DFT results

The reaction BH2* → BH* + H* (decomposition of an adsorbed fragment; the group's H moves to a surface Si atom that is three or more bonds from its site, and its B atom bonds to a surface Si atom that is two bonds from its site) at the two atoms of one dimer (Si-BH2 and Si-H) on otherwise clean Si(001)-2×1 under +3.0% in-plane strain (surface supercell of 2.51 nm²) was studied in rev-vdW-DF2//r2SCAN+rVV10 (remark: r2SCAN+rVV10 missed its lab check on barriers; a bare dimer is flat rather than buckled in some state; a spin crossing wasn't calculated; on this stretched face a flat dimer may be lower; the surface rearranged as it relaxed), where its activation barrier equals 2.07 eV.
Within ωB97M-V//ωB97X-D3(BJ), the gas-phase abstraction reaction of MoCl4 with SiH3 to give MoCl3 and SiH3Cl (remark: this method missed its lab check on transition metals' reaction enthalpies) is found to have a reaction enthalpy at 298 K of -140.9 kJ/mol, a Gibbs energy of reaction at 100 °C and 1 bar of -143.5 kJ/mol, a Gibbs energy of reaction at 200 °C and 1 bar of -144.3 kJ/mol, a Gibbs energy of reaction at 300 °C and 1 bar of -145.0 kJ/mol and a Gibbs energy of reaction at 400 °C and 1 bar of -145.7 kJ/mol.
Within binary-encounter-Bethe (BEB) theory on Hartree-Fock orbitals with an ωB97M-V threshold, gaseous AlMe2(SH) (name: dimethyl(sulfanyl)aluminium) (remark: not checked against measurements) is found to have a total electron-impact ionization cross section at 70 eV of 12.9 Å², a total electron-impact ionization cross section at 100 eV of 12.2 Å², a total electron-impact ionization cross section at 200 eV of 9.24 Å², a total electron-impact ionization cross section at 500 eV of 5.22 Å² and a total electron-impact ionization cross section at 1000 eV of 3.12 Å².
Within LAK on r2SCAN geometries, an O atom (bonded to 1 In, 1 Ga and 2 Zn; 3.88 Å from the defect) at an O vacancy (charge +2; the missing O was bonded to 2 Ga and 1 Zn; nearest metals Ga at 1.7 Å, Zn at 1.9 Å, Ga at 1.9 Å, Zn at 3.3 Å and In at 3.3 Å) in amorphous In-Ga-Zn-O (In:Ga:Zn = 1:1:2) (remark: such values missed their lab check; a learned potential made the glass; the structure isn't a minimum in HSE06; includes a lasting rearrangement of the glass) is found to have a quadrupole coupling C_Q of ¹⁷O of 2.75 MHz.
single Al atom on suspended single-layer 1T-TiS2 with one V_S in the top face was studied in r2SCAN+rVV10 (remark: this method missed its lab check), where its energy relative to the free atom (at the transition state for passing through) equals -1.64 eV, its energy relative to bulk Al (at the transition state for passing through) equals 2.09 eV and its energy relative to an adatom on the pristine sheet (at the transition state for passing through) equals 1.88 eV.
Within r2SCAN+rVV10, a Pca2_1 HfO2 (010) slab in vacuum (6 cation layers) (unpassivated surfaces, 2×1 lateral cell, c as the polar axis) (remark: not checked against measurements; the k-mesh can miss a band edge) is found to have an electron affinity (from the bulk band edge, face with the higher vacuum level) of 3.58 eV and an electron affinity (from the bulk band edge, face with the lower vacuum level) of 3.55 eV.
a bilayer of α-In2Se3 (fourfold side up) on α-In2Se3 (fourfold side down) midway between AbBcA BaCcB and AbBcA CbAaC stacking (sites lettered from the bottom, anions in capitals) was studied in r2SCAN+rVV10 (remark: not checked against measurements; a layer's own planes slip at some shifts, so it may keep its form only by symmetry), where its energy relative to AbBcA BaCcB stacking equals 21.91 meV per unit cell and its interlayer spacing between the facing atomic planes equals 3.210 Å.
F-atom loss on electron ionization of gaseous CH3CF3 (products: CH3CF2⁺ + F + 2 e⁻) (parent molecule: 1,1,1-trifluoroethane) was studied in PBE0-D3(BJ)//ωB97X-D3(BJ), where its thermochemical threshold energy at 0 K equals 13.04 eV.